| Compound | Space group | System | Theory | Result | expt. |
|---|---|---|---|---|---|
| AgBS2 | I-42d | - | GGA-PBE | VRH shear modulus G 27.17 GPa; Young's modulus E in the Hill approximation 74.22 GPa; single-crystal elastic constant C11 139.6 GPa; single-crystal elastic constant C12 75.89 GPa | - |
| Co2 Mn1 Ni1 | Pmm2, orthorhombic | neutral Ni antisite on the Co site (Ni<sub>Co</sub>) (next to 6 Co, 4 Mn and 2 Ni), calculated in a cell of 32 atoms | GGA-PBE | mean outward relaxation of the nearest neighbours around the defect 0.006 Å; largest atomic shift in the host crystal 0.020 Å | - |
| rutile SnO2 | P42/mnm | (110) surface, 13.5 Å film | HSE06@PBE | electron affinity 6.54 eV | SnO2 (P42/mnm): electron affinity = 4.5 eV |
| As1 F2 H8 P1 | Cm, monoclinic | - | PBE+D3(BJ) | ρ<sub>calc</sub> 0.874 g/cm3; avg. NN distance r<sub>NN</sub> 1.305 Å; lattice parameter a 21.75 Å; cell length b 5.846 Å; cell length c 10.32 Å; cell angle beta (conventional cell) 118.3 degrees | - |